Simulation summary

HSE06 (partly with r2SCAN force constants) + T-matrix and Boltzmann transport gives the As(B) defect in c-BN (charge +1, 1 unpaired electron, no free-carrier scattering, 1e20 defects/cm³) (remark: the same calculation in r2SCAN missed its lab check on dopants that give free carriers; leaves out scattering by the defect's spin or reorientation; from a small supercell, whose images affect the defect strongly) a lattice thermal conductivity at room temperature with defect scattering from the mass difference only of 376 W/mK.

r2SCAN (VASP) predicts that Os_Al at the (111) CTB in Al (space group Fm-3m) (relative to its site in the bulk) (remark: not checked against measurements; the reference site may not be converged) has an E_site at d = 0.0 Å from the fault center (hexagonal layer) of -0.004 eV, a site energy at 2.3 Å from the fault center (cubic stacking) of 0.227 eV, a site energy at 4.6 Å from the fault center (cubic stacking) of -0.016 eV and a site energy at 6.9 Å from the fault center (cubic stacking) of 0.031 eV.